DFT results

DFT (r2SCAN) gives La7In3N2 in Cmmm, no. 65 a resistivity times mean free path along worst axis of 37.0 ×10⁻¹⁶ Ω m².